Calculated properties

Within r²SCAN, of the electrons alone, at long wavelengths, Cd₂Hf₇O₁₆ in R-3, #148 is found to have a birefringence δ of 0.021 and a refractive index of 2.122.